Computed values

Q: What does PBEsol+DMFT give for Fe14CoPt (No. 221)?
A: The maximum long-time d-shell magnetic moment in the paramagnetic phase is 2.148 Bohr magnetons and the maximum instantaneous local moment of a d shell is 2.538 Bohr magnetons.

Q: What does r²SCAN give for the In(Ge) defect in CaB2GeO6 (No. 148) (1 out of 4)?
A: The calculated largest eigenvalue gap in the neighborhood of the Fermi level is 5.072 eV and the calculated ε(lowest unoccupied) − ε(highest occupied) is 0.000 eV.